Computed values

BEEF-vdW gives orthorhombic La₂ZrScGe₂ (Immm) (at 2 GPa) an average DOS within approximately ±0.2 eV of the Fermi level of 1.383 states/eV per atom.

DFT-HSE06 gives hexagonal Ti₆SiSn₂ (P-62m) an average DOS within approximately ±0.2 eV of the Fermi level of 0.369 states/eV per atom.

DFT (LDA) gives InSb3SeTe5 (R3m) an average DOS within approximately ±0.2 eV of the Fermi level of 0.056 states/eV per atom.

DFT-PBEsol predicts that hexagonal AgIn₂ (P6₃/mmc) has an average DOS within approximately ±0.2 eV of the Fermi level of 0.344 states/eV per atom, a direction-averaged Drude plasma frequency of 7.204 eV, a bare in-plane plasma frequency ω_p,ab of 7.693 eV, a c-axis unscreened plasma energy of 6.109 eV, a mean ρ_0 × λ over crystal directions of 11.44 10⁻¹⁶ Ω m² and a product of resistivity and electron mean free path in the ab plane of 10.37 10⁻¹⁶ Ω m².

DFT-r2SCAN gives orthorhombic PtSi (strained +2.25% in shear between [010] and [100]) an average DOS within approximately ±0.2 eV of the Fermi level of 0.228 states/eV per atom, a ΔE vs. the undeformed cell of 1.275 meV/atom and a stress in shear of 1.195 GPa.

DFT-r2SCAN gives NbCd3 (Pm-3m) (on the lattice of NbIr3) an average DOS within approximately ±0.2 eV of the Fermi level of 0.292 states/eV per atom, a mean magnitude of the group velocity on the Fermi surface of 6.202 10⁵ m/s, a direction-averaged Drude plasma frequency of 4.721 eV and a mean ρ_0 × λ over crystal directions of 15.48 10⁻¹⁶ Ω m².

DFT-PBEsol gives tetragonal SrTi₂Ir₃ (P4/mmm) an average DOS within approximately ±0.2 eV of the Fermi level of 0.614 states/eV per atom, a Hill shear modulus of 68.35 GPa, an E_Hill of 177.6 GPa, a single-crystal elastic constant C11 of 240.2 GPa, a single-crystal elastic constant C12 of 80.03 GPa and a single-crystal elastic constant C13 of 104.4 GPa.

MS-PBEl gives tetragonal Sr₂CaInN (P4/mmm) an average DOS within approximately ±0.2 eV of the Fermi level of 0.852 states/eV per atom.

WC predicts that monoclinic HgP₂ (C2/m) has an average DOS within approximately ±0.2 eV of the Fermi level of 0.376 states/eV per atom and a mean magnitude of the group velocity on the Fermi surface of 7.570 10⁵ m/s.

DFT-PBEsol gives tetragonal Y₂CuSn (P4/mmm) (using the Y₂AgSn cell parameters) an average DOS within approximately ±0.2 eV of the Fermi level of 0.923 states/eV per atom, a mean magnitude of the group velocity on the Fermi surface of 2.835 10⁵ m/s, a direction-averaged Drude plasma frequency of 3.442 eV, a bare in-plane plasma frequency ω_p,ab of 3.574 eV, a c-axis unscreened plasma energy of 3.160 eV and a mean ρ_0 × λ over crystal directions of 15.53 10⁻¹⁶ Ω m².

SG4 predicts that tetragonal CaMgZn₂In (I-4m2) (using the CaMgZn₂Al cell parameters) has an average DOS within approximately ±0.2 eV of the Fermi level of 0.459 states/eV per atom.

DFT-HSE06 predicts that Au2Cu2SnSb (I4mm) (+1% biaxial strain in the (001) plane) has an average DOS within approximately ±0.2 eV of the Fermi level of 0.238 states/eV per atom and a mean in-plane stress σ_∥ (positive = tensile) of 1.082 GPa.

DFT-r2SCAN gives rhombohedral TiTa₄ (R-3m) an average DOS within approximately ±0.2 eV of the Fermi level of 1.454 states/eV per atom, a direction-averaged Drude plasma frequency of 6.186 eV, a bare in-plane plasma frequency ω_p,ab of 6.234 eV, a c-axis unscreened plasma energy of 6.091 eV, a mean ρ_0 × λ over crystal directions of 6.065 10⁻¹⁶ Ω m² and a product of resistivity and electron mean free path in the ab plane of 5.935 10⁻¹⁶ Ω m².

optB88-vdW predicts that Pd (Fm-3m) (-0.8% uniaxial strain along [111]) has an average DOS within approximately ±0.2 eV of the Fermi level of 2.297 states/eV per atom, a mean magnitude of the group velocity on the Fermi surface of 2.799 10⁵ m/s, a direction-averaged Drude plasma frequency of 7.112 eV, a bare in-plane plasma frequency ω_p,ab of 7.027 eV, a c-axis unscreened plasma energy of 7.280 eV and a mean ρ_0 × λ over crystal directions of 4.354 10⁻¹⁶ Ω m². When unstrained Pd (Fm-3m) is measured, the plasma energy is 6.5 eV (crystalline, Drude range up to 0.16 eV, damping 0.16 eV, optical), the plasma energy is 6.5 eV (crystalline, Drude fit) and the plasma energy is 5.67 eV (from infrared Drude fit, optical).

HSEsol gives cubic PtRhSi (F-43m) an average DOS within approximately ±0.2 eV of the Fermi level of 0.255 states/eV per atom and a mean magnitude of the group velocity on the Fermi surface of 11.34 10⁵ m/s.

DFT-HSE06 predicts that tetragonal LaIr₂Al₂B (P4/mmm) has an average DOS within approximately ±0.2 eV of the Fermi level of 0.391 states/eV per atom.

DFT-HSE06 gives Pd2AuIn (P4/mmm) an average DOS within approximately ±0.2 eV of the Fermi level of 0.162 states/eV per atom and a mean magnitude of the group velocity on the Fermi surface of 7.310 10⁵ m/s.

DFT (LDA) gives hexagonal SnGe (P6₃mc) (+1% strain applied along the [0001] axis) an average DOS within approximately ±0.2 eV of the Fermi level of 0.054 states/eV per atom.

DFT-r2SCAN predicts that HfTiAl6 (P-6m2) has an average DOS within approximately ±0.2 eV of the Fermi level of 0.543 states/eV per atom.

HSE06+D3(BJ) gives PtSeTe (P-3m1) (-2.25% uniaxial strain along [1-100], other dimensions held) an average DOS within approximately ±0.2 eV of the Fermi level of 0.272 states/eV per atom, a ΔE vs. the undeformed cell of 7.468 meV/atom and a stress along the uniaxial loading direction (positive for tension) of -5.153 GPa.

PBEsol+U predicts that tetragonal LaAg₂Si₂ (I4/mmm) has an average DOS within approximately ±0.2 eV of the Fermi level of 0.258 states/eV per atom.

rev-vdW-DF2 gives monoclinic Sr₂Mg₂Ag₂Si₃Ge (C2) an average DOS within approximately ±0.2 eV of the Fermi level of 0.233 states/eV per atom.

DFT-r2SCAN gives Nb5Mo (Cmmm) (-3.6% uniaxial strain along [010]) an average DOS within approximately ±0.2 eV of the Fermi level of 1.155 states/eV per atom, a ΔE vs. the undeformed cell of 1.702 meV/atom and a stress along the uniaxial loading direction (positive for tension) of -1.920 GPa.

r2SCAN+rVV10 predicts that orthorhombic HfRhNiCu (Pmmm) has an average DOS within approximately ±0.2 eV of the Fermi level of 0.267 states/eV per atom and a mean magnitude of the group velocity on the Fermi surface of 3.087 10⁵ m/s.